Calculated properties

When Li2NiSiO4 (space group Pmn21) is calculated with derived from displacements and Berry phases for the dielectric response (r2SCAN+U), the mean frequency of the polar vibrations is 406 cm⁻¹.